Within r2SCAN meta-GGA, Y on Al's site next to Zr on Al's site in wurtzite AlN (P63mc) is found to have a charge-state transition level (0/1+) referenced to the VBM of 3.79 eV and an acceptor ionization energy (1-/0) of 4.33 eV.
The C_As defect in GaZnAsS (No. 160) was studied in HSE06 hybrid DFT, where its acceptor ionization energy (1-/0) equals 0.04 eV and its charge-state transition level (1-/0) under the CBM equals 1.87 eV.
The F_S defect in K₃Ge(OH)S₃·H₂O (No. 2) (atomic position 2i: 0.16, 0.89, 0.74) was studied in r2SCAN with HSE06 band edges, where its charge-state transition level (1-/1+) referenced to the VBM equals 2.54 eV and its charge-state transition level (1-/1+) under the CBM equals 1.73 eV.
Within r2SCAN+rVV10 with HSE06 band edges, the Clᵢ defect in zinc-blende InAs is found to have a charge-state transition level (0/1+) referenced to the VBM of 0.42 eV and a donor ionization energy (0/1+) of 0.00 eV.
The F_S defect in BeCu₂SiS₄ (No. 121) was studied in r2SCAN with HSE06 band edges, where its charge-state transition level (1-/1+) referenced to the VBM equals 1.03 eV and its charge-state transition level (1-/1+) under the CBM equals 1.68 eV.
Within r2SCAN with HSE06 band edges, Zr on Er's site in ErCuS2 (Pnma) (remark: further charges may be stable; 4f levels left out) is found to have a charge-state transition level (0/1+) referenced to the VBM of 1.81 eV and a donor ionization energy (0/1+) of 0.85 eV.
Within r2SCAN with HSE06 band edges, the K_Ba defect in SnCu₂BaS₄ (No. 152) is found to have an acceptor ionization energy (1-/0) of 0.07 eV and a charge-state transition level (1-/0) under the CBM of 1.53 eV.
Within DD-RSH-CAM, the Se_S defect in Si₂SeS₃ (No. 8) (position 2a, x/a = 0.62, y/b = 0, z/c = 0.32) is found to have a charge-state transition level (0/1+) referenced to the VBM of 0.28 eV and a donor ionization energy (0/1+) of 4.17 eV.
Within r2SCAN+rVV10 with HSE06 band edges, F on Se's site in BaLaAgSe2S (Cmcm) (remark: further charges may be stable) is found to have a charge-state transition level (1-/1+) referenced to the VBM of 2.13 eV and a charge-state transition level (1-/1+) under the CBM of 0.18 eV.
Within HSE06 hybrid DFT, the P_N defect in α-Si₃N₄ (Wyckoff 6c, x = 0.0, y = 0.69, z = 0.04) is found to have a charge-state transition level (1+/2+) referenced to the VBM of 0.59 eV, a charge-state transition level (1+/2+) under the CBM of 5.55 eV, a charge-state transition level (0/1+) referenced to the VBM of 0.96 eV, a donor ionization energy (0/1+) of 5.17 eV, a charge-state transition level (2-/0) referenced to the VBM of 5.01 eV and a charge-state transition level (2-/0) under the CBM of 1.12 eV.
Within r2SCAN+rVV10 with HSE06 band edges, the O_Sb defect in Ga₄GeSb₂Te (No. 121) is found to have a charge-state transition level (1-/1+) referenced to the VBM of 0.30 eV and a charge-state transition level (1-/1+) under the CBM of 0.61 eV.
Within PBE0, the Ge_Al-Zr_Al associate in corundum (Al₂O₃) (remark: some electrons of Ge_Al–Zr_Al(-3) may be the host's own) is found to have a charge-state transition level (3-/2-) referenced to the VBM of 8.32 eV.